Q: What does B2GP-PLYP-D3(BJ)//ωB97X-D3(BJ) give for gaseous WCl5(NEt2) (name: pentachloro(diethylamido)tungsten) (remark: not checked against measurements)?
A: The VIE is 9.52 eV, the vertical first electron affinity is 3.17 eV, the electron affinity (adiabatic) is 3.38 eV and the anion VDE is 3.45 eV.

Q: What does PBE0-D3(BJ)//ωB97X-D3(BJ) give for gaseous LaCl3(py) (name: trichloro(pyridine)lanthanum) (remark: not checked against measurements)?
A: The VIE is 9.88 eV, the adiabatic IP is 9.19 eV, the vertical first electron affinity is 0.96 eV, the electron affinity (adiabatic) is 1.52 eV and the anion VDE is 1.91 eV.

Task: estimate the CCSD(T)//ωB97X-D3(BJ) result for gaseous CrOF4 (name: tetrafluorooxochromium) (remark: not checked against measurements; spin-contaminated).
Answer: VIE 14.35 eV

Q: What does PBE0-D3(BJ)//ωB97X-D3(BJ) give for gaseous CrCp(OH) (name: (cyclopentadienyl)(hydroxo)chromium) (remark: not checked against measurements)?
A: The VIE is 6.91 eV, the adiabatic IP is 6.44 eV, the electron affinity (adiabatic) is 0.60 eV and the anion VDE is 1.21 eV.

Q: What does ωB97M-V//ωB97X-D3(BJ) give for gaseous W(CO)4(thf) (name: tetracarbonyl(tetrahydrofuran)tungsten) (remark: not checked against measurements)?
A: The VIE is 7.05 eV, the vertical first electron affinity is 0.67 eV, the electron affinity (adiabatic) is 0.99 eV and the anion VDE is 1.49 eV.

Task: estimate the B2GP-PLYP-D3(BJ)//ωB97X-D3(BJ) result for gaseous Zr(OMe)4(NCMe) (name: (acetonitrile)tetramethoxozirconium) (remark: not checked against measurements).
Answer: VIE 8.97 eV, adiabatic IP 7.86 eV and anion vertical detachment energy (after anion rearrangement) 2.39 eV

Q: What does ωB97M-V//ωB97X-D3(BJ) give for gaseous InCl2(hmds) (name: (bis(trimethylsilyl)amido)dichloroindium) (remark: not checked against measurements)?
A: The VIE is 8.91 eV, the adiabatic IP is 8.32 eV, the vertical first electron affinity is 0.23 eV, the electron affinity (adiabatic) is 1.99 eV and the anion VDE is 3.22 eV.

Task: estimate the PBE0-D3(BJ)//ωB97X-D3(BJ) result for gaseous WOCl4(thf) (name: tetrachlorooxo(tetrahydrofuran)tungsten) (remark: not checked against measurements).
Answer: VIE 10.06 eV, adiabatic IP 9.39 eV, vertical first electron affinity 2.89 eV, electron affinity (adiabatic) 3.14 eV and anion VDE 3.36 eV

Task: estimate the PBE0-D3(BJ)//ωB97X-D3(BJ) result for gaseous RhCp(vtms)(CO) (name: carbonyl(cyclopentadienyl)(vinyltrimethylsilane)rhodium) (remark: not checked against measurements).
Answer: VIE 7.32 eV, adiabatic IP 6.80 eV, electron affinity (adiabatic) 0.36 eV and anion VDE 1.18 eV

Q: What does PBE0-D3(BJ)//ωB97X-D3(BJ) give for gaseous LaCl2(NiPr2) (name: dichloro(diisopropylamido)lanthanum) (remark: not checked against measurements)?
A: The VIE is 7.70 eV, the adiabatic IP is 7.13 eV, the vertical first electron affinity is 0.55 eV, the electron affinity (adiabatic) is 0.91 eV and the anion VDE is 1.13 eV.

Q: What does CCSD(T)//ωB97X-D3(BJ) give for gaseous ZrCl4(C2H4) (name: tetrachloro(ethylene)zirconium) (remark: not checked against measurements)?
A: The VIE is 11.01 eV, the vertical first electron affinity is 1.08 eV, the electron affinity (adiabatic) is 2.02 eV and the anion VDE is 3.21 eV.

Task: estimate the B2GP-PLYP-D3(BJ)//ωB97X-D3(BJ) result for gaseous NbCl5(SMe2) (name: pentachloro(dimethyl sulfide)niobium) (remark: not checked against measurements).
Answer: VIE 9.85 eV, vertical first electron affinity 2.39 eV, electron affinity (adiabatic) 2.80 eV and anion VDE 3.00 eV